Calculations on Pr-doped m-HfO2 (P21/c), 12.5 cat% Pr, with 3.12% compensating O vacancies (zero pressure, one Hf28Pr4O62 SQS) with LDA (remark: not checked against measurements) yield an average high-frequency dielectric constant ε∞ of 4.90. Calculations on the reaction [C4H7O2]* + MoCl5 → Cl* + [C4H7O2]MoCl4 at a full inhibitor layer of butanoic acid (bound by nPrCOOH + OH* → C4H7O2* + H2O; 3.4 per nm²) on a-SiO2 with a surface OH coverage of 4.1 per nm² (slab cell with a surface area of 1.45 nm²) with rev-vdW-DF2//r2SCAN+rVV10 (remark: not checked against measurements; an unconfirmed saddle; one patch of a glass that a learned potential made; the slab has a lower form) yield a TS energy relative to separated reactants of 0.78 eV and a barrier height measured from the adsorbed state of 1.88 eV. With rev-vdW-DF2//r2SCAN+rVV10, we obtain for an inhibitor layer of butanethiol (bound by BuSH + OH* → C4H9S* + H2O) on Cu2O(100) with a bridging OH density of 5.6 nm⁻², as a model of the native oxide on Cu (slab cell with a surface area of 1.43 nm²) (remark: r2SCAN+rVV10 missed its lab check on layers' densities and losses) a differential reaction energy per molecule between coverages of 0 and 0.7 nm⁻² of -1.15 eV, a differential reaction energy per molecule between coverages of 0.7 and 1.4 nm⁻² of -1.19 eV, a differential reaction energy per molecule between coverages of 1.4 and 2.1 nm⁻² of -1.32 eV, a differential reaction energy per molecule between coverages of 2.1 and 2.8 nm⁻² of -1.28 eV, a differential reaction energy per molecule between coverages of 2.8 and 3.5 nm⁻² of -1.26 eV and a differential reaction energy per molecule between coverages of 3.5 and 4.2 nm⁻² of -1.31 eV. With optB88-vdW, we obtain for Br2 on unpassivated C54-TiSi2(001) (coverage 0.64 per nm², reacted: split into 2 × Br (on Ti), 1 Br-Br bond opened) (remark: not checked against measurements; the thin slab distorts; the surface is metastable, as it has a lower form) a reactive adsorption energy relative to the gas-phase molecule (negative = exothermic) of -5.13 eV. Calculations on the reaction O-H* + HfCp2Cl2 → O-Hf(C5H5)Cl2* + CpH (HfCp2Cl2 = dichlorobis(cyclopentadienyl)hafnium) at a full inhibitor layer of butanethiol (bound by BuSH + OH* → C4H9S* + H2O; 3.3 per nm²) on amorphous HfO2 with 6.7 OH per nm² (1.19 nm² cell, gas at 10 Pa) with transition-state theory on HSE06-D3(BJ)//r2SCAN+rVV10 (remark: not checked against measurements; a surface atom is drawn up, over an unknown barrier; from a constrained structure, not a true saddle; one patch of a glass that a learned potential made; with estimated vibrations) yield a decadic logarithm of the rate coefficient in s⁻¹ for reaction out of the adsorbed state at 250 °C of -10.3. Calculations on Al on Ti's site in amorphous Ti42Si8N50 (mean over sites) with RPBE on r2SCAN geometries (remark: not checked against measurements; a learned potential made the glass; some hops differ from the host atom's; sites were chosen for an easy hop of the host's atom) yield a dopant–vacancy pair binding energy, adjacent Ti vacancy, positive if attractive of 0.28 eV. With PBE0-D3(BJ) on r2SCAN+rVV10 geometries, we obtain for one Ne atom in amorphous sp² network of BN (bottleneck of one cell, ring = 7 B + 7 N, d(bottleneck center–nearest atom) = 2.01 Å in the unperturbed host, guest–host d_min = 2.27 Å for Ne···N) (remark: not checked against measurements; the glass is a bond-switching model) a gas permeation barrier, taken as the maximum insertion energy along the easiest path through the glass with respect to the free gas of 2.04 eV and an activation energy for diffusion, from the most stable site to the top of the easiest path through the glass of 2.15 eV. With rev-vdW-DF2, we obtain for O absorbed interstitially just under the (111) surface of Ir (O: 1.7 at./nm², strongest-binding site ≤ 2.15 Å deep) a largest shift in a host atom's position of 0.42 Å and an elastic strain energy stored in the host lattice of 2.19 eV. With TASK on r2SCAN+rVV10 geometries, we obtain for t-BaTiO3(001) (space group P4mm) between Ir-terminated IrAl(001) electrodes in short circuit (16 cation planes thick, ending in TiO2 below and BaO above, CsCl-type IrAl strained to fit the film, abrupt single-domain model, polarized away from the top interface) (remark: the same calculation in HSE06 missed its lab check; the electrode is strained by up to 6.2%; carriers spilled into the film in r2SCAN+rVV10, so barriers and fields reflect a pinned band edge, not the interface) a Schottky barrier for electrons ΦBn (P away from the contact) of -0.19 eV, an electron SBH at the interface on the head side of the polarization vector of -0.09 eV, a p-type SBH (polarization away from the interface) of 2.82 eV and a p-type SBH (polarization into the interface) of 2.71 eV. Calculations on an isolated neutral Mg–Ag atom pair (lowest electronic state found, head-on collision, vs. center-of-mass energy) with scalar-relativistic Hartree-Fock (remark: not checked against measurements) yield a classical turning point at 1 eV of 2.110 Å, a classical turning point at 3 eV of 1.856 Å, a classical turning point at 10 eV of 1.545 Å, a classical turning point at 30 eV of 1.274 Å, a classical turning point at 100 eV of 1.000 Å and a classical turning point at 300 eV of 0.749 Å. Calculations on the reaction WOCl3* → WCl3* + O* on W(110) with harmonic transition-state theory on optB88-vdW//rev-vdW-DF2 (remark: the same calculation in rev-vdW-DF2 missed its lab check on barriers; the saddle has no imaginary mode on a rigid slab; further bonds break past the saddle) yield a log10 of the rate constant of the forward reaction in s⁻¹ at 200 °C of 6.1, a log10 of the rate constant of the forward reaction in s⁻¹ at 300 °C of 7.2, a log10 of the rate constant of the forward reaction in s⁻¹ at 400 °C of 8.1 and a log10 kb (s⁻¹ per site, unit coverages) at 300 °C of 4.1. Calculations on an As antisite on the Ga site in zinc blende gallium(III) arsenide (total magnetic moment 0 μB for q = +2 and 1 μB for q = +1) with r2SCAN (remark: such barriers missed their lab check, and real ones can be far lower) yield a Marcus barrier for electron capture in charge state +2 of 0.63 eV, a classical barrier to hole trapping by the defect in charge state +1, from configuration-coordinate curves of 0.01 eV and a Marcus barrier for hole capture in charge state +1 of 0.01 eV. With rev-vdW-DF2, we obtain for CH3CH2CH2C* on Al-terminated RuAl(100) a minimum bond length from adsorbed-species carbon to surface aluminum of 1.96 Å, a minimum bond length from adsorbed-species carbon to surface ruthenium of 2.45 Å and a longest C-C bond length in the adsorbate of 1.54 Å. With HSE06, we obtain for a pair made of an O self-interstitial and a Hf-for-In substitution in IGZO (space group P2/m) (chemically ordered cations, lowest-energy relaxed structure in each charge state) (remark: not checked against measurements) a lowest principal value of the defect elastic dipole, q = +1, Fermi energy at the valence-band maximum (expansion positive) of 4.5 eV, a P2 (principal elastic dipole components ordered P1 ≤ P2 ≤ P3, positive = expansive), q = +1, EF = E_VBM of 6.6 eV and a P_max(q = +1, EF = E_VBM), largest eigenvalue of the elastic dipole tensor (positive = expansion) of 19.6 eV. Calculations on the gas-phase dissociative ionization e⁻ + PH2(vinyl) → PH2 + C2H3⁺ + 2 e⁻ with ωB97M-V//ωB97X-D3(BJ) (remark: not checked against measurements) yield an Eth (thermochemical, 0 K) of 11.93 eV. With r2SCAN+rVV10//rev-vdW-DF2, we obtain for cleavage of iodine from surface-bound WO2I2, with WO2I and I both staying adsorbed, on tetragonal WSi2(112) terminated by silicon (remark: this method puts whole depositions too far uphill; the surface itself rearranges) a ΔrE for separately adsorbed species of -1.20 eV. Calculations on the InH(NH3) + H⁺ + 2e⁻ channel in the electron ionization of gas-phase InH2(NH3) with ωB97M-V//ωB97X-D3(BJ) (remark: not checked against measurements) yield an Eth (thermochemical, 0 K) of 15.12 eV. Calculations on the reactant complex of the gas-phase reaction Mo(MeCp)(CO)(NO) + B(OH)(OSiH3)2 → MoH(OB(OSiH3)2)(MeCp)(CO)(NO) (singlet; second reactant: a molecular model of boron's hydroxyl; surface modeled: silica) with PW6B95-D3(BJ)//ωB97X-D3(BJ) (remark: not checked against measurements) yield a relative enthalpy at 298 K (vs. separated reactants) of -150.5 kJ mol⁻¹. With harmonic transition-state theory on rev-vdW-DF2, we obtain for the reaction Mo((CH3)3CN)2(N(CH3)2)2* → Mo(CH3C(CH2)(CH3)N)((CH3)3CN)(N(CH3)2)2* + H* on Mo(110) precovered with 9.1 NH per nm² (1.75 nm² cell) (remark: this method missed its lab check on clean surfaces' barriers; it may split as it lands; the layer rearranges into a higher form than its reference, and a lower one may exist; getting through the layer probably has a higher barrier; may be too fast, as any rise to the separated fragments isn't counted) a log10 of the rate constant of the forward reaction in s⁻¹ at 200 °C of 2.7, a log10 of the rate constant of the forward reaction in s⁻¹ at 300 °C of 3.4 and a log10 of the rate constant of the forward reaction in s⁻¹ at 400 °C of 3.9. With r2SCAN+rVV10, we obtain for a 5-layer stack of WSe2 in AbA BcB CbC AcA CbC stacking (site letters run upward through the stack, cations lowercase and anions uppercase) a lattice constant (fixed at the monolayer value) of 3.303 Å. Calculations on a Si atom (bonded to 4 O at 1.58 to 1.78 Å; 2.9 Å from the defect's centre; 0.5 Å into the amorphous SiO2 from the interface) at an O vacancy (charge +2; 1.7 Å into the amorphous SiO2 from the interface) in a stack of amorphous Al2O3 on amorphous SiO2 with HSE06 (remark: one small model of the interface; atoms move off their sites; not converged with the cell's size) yield a ground-state intrinsic atomic orbital charge q_IAO of Si of 1.79 e. With r2SCAN, we obtain for a Cu-for-Ta substitution in B-tantalum(V) oxide (space group C2/c) (remark: this charge state isn't settled) a Q_Bader(Cu), q = +4 of 1.45 e. With PBE0-D3(BJ)//ωB97X-D3(BJ), we obtain for the reaction CHFClI(g) + e⁻ → CHClI(g) + F⁻(g) (remark: not checked against measurements) an Eth (thermochemical, 0 K) of 1.18 eV. With HSE06, we obtain for an O atom (bonded to 2 Si at 1.71 to 1.73 Å and 1 Ga at 2.22 Å; 1.4 Å into the amorphous SiO2 from the interface at the metal face (0001) of Al0.25Ga0.75N) in a stack of SiO2/Al0.25Ga0.75N structure with polar interfaces (remark: one small model of the interface) a ground-state intrinsic atomic orbital charge q_IAO of O of -0.83 e. Calculations on a 5-layer stack of WS2 in AbA BcB CaC AbA BaB stacking (site letters run upward through the stack, cations lowercase and anions uppercase) with rev-vdW-DF2 with spin-orbit coupling (remark: not checked against measurements) yield a calculated bandgap of 0.92 eV. Calculations on O_i in a-In-Ga-Zn-O (In:Ga:Zn = 2:1:1) (at a site where it rests at charge 0 as a peroxide ion, with O bonded to Ga at 1.87 Å, In at 2.22 Å, and O bonded to Zn at 2.12 Å, In at 2.13 Å, In at 2.50 Å) with HSE06 (relaxed in HSE06) (remark: a learned potential made the glass; not checked against measurements, and a related check on crystals missed; the RPA puts such levels lower in energy; one site in one model; includes a lasting rearrangement of the glass) yield a (0/-2) level's depth below the conduction band minimum of 1.01 eV. Calculations on a Ga atom (bonded to 4 O; 3.23 Å from the defect) at an O vacancy holding one H (charge -1; as H on metal; the missing O was bonded to 2 Ga and 1 Zn; nearest metals Ga at 1.2 Å, Ga at 1.8 Å, Zn at 2.5 Å, Ga at 3.3 Å and Ga at 3.3 Å) in Ga-Zn-O in the amorphous phase (Ga:Zn at. ratio 5:1) with LAK on r2SCAN geometries (remark: such values missed their lab check; a learned potential made the glass; metals trap two of the electrons, and in HSE06 such forms are almost never as stable as charge +1; the sign means little, as η is near 1) yield a ⁷¹Ga QCC (C_Q) of 11.6 MHz. Calculations on the added Co atom (originally bonded to 3 Co) carrying 2 Cl and 2 PMe3 on Co(0001) + adatom (A = 1.31 nm² per surface cell) with r2SCAN+rVV10 (remark: a ligand lies nearer to the terrace than to the adatom; a state may be metastable) yield an atomic charge of Co from Bader analysis of 0.40 e, a total ligand charge by Bader partitioning of -1.03 e, an outward displacement Δz of the cobalt atom of 0.41 Å, a shortest surface bond of the Co atom of 2.41 Å and a remaining surface coordination of the Co atom, ligands excluded of 3. With r2SCAN+rVV10, we obtain for (Ba, F)-codoped TiO2 in the α-PbO2 structure (1 Ba_Ti + 2 F_O in 16 f.u.) (stress-free, lowest-energy arrangement identified) (remark: this method missed its lab check; the rutile cell is partly reconstructed; the rutile cell can't hold a distortion that may lower it; the α-PbO2-type cell is partly reconstructed; these methods wrongly put other TiO2 phases below rutile; the α-PbO2-type cell's phonons weren't tested) a ΔE vs. rutile of -61.3 meV per formula unit. Calculations on gaseous TiCl3(StBu) (name: (tert-butanethiolato)trichlorotitanium) with ωB97M-V//ωB97X-D3(BJ) yield a S 3p character of the vertically ionized orbital of 74 %, a Ti 3d character of the vertically ionized orbital of 10 %, a Cl 3p character of the vertically ionized orbital of 9 %, a C 2p character of the vertically ionized orbital of 4 % and a root-mean-square radius of the orbital emptied on vertical ionisation of 1.8 Å. With DD-PBE0, we obtain for F_O in amorphous In-Zn oxide (In:Zn = 1:2) (O site originally coordinated by three Zn at 1.92, 1.99 and 2.08 Å and one In at 2.10 Å) (remark: a learned potential made the glass; not checked against measurements; one site in one model; a lower form of another sort isn't counted) a (+1/-1) level's depth below the conduction band minimum of -0.65 eV. With LAK + defect scattering theory, we obtain for interstitial O in Ni2Al3 (space group P-3m1) (remark: not checked against measurements; another form has nearly the same energy) an orientationally averaged specific residual resistivity (dilute limit) of 16.5 μΩ cm per at.%.